Simulation summary

Within PBEsol on rescaled r2SCAN geometries, (111) cleavage through a layer of substitutional P on Si sites in Si in Fd-3m, cubic (7.8 P atoms/nm² (1 per primitive in-plane cell), charge-neutral supercell, cleaved between atomic layers 2.36 Å apart) (remark: not checked against measurements) is found to have an E_seg per P atom (bulk → relaxed cleavage surface, negative values weaken cohesion) of -1.36 eV, a relative change in relaxed work of separation with respect to the pure crystal of -52.1 % and an energy per unit cross-sectional area to cleave into two relaxed surfaces of 1.56 J/m2.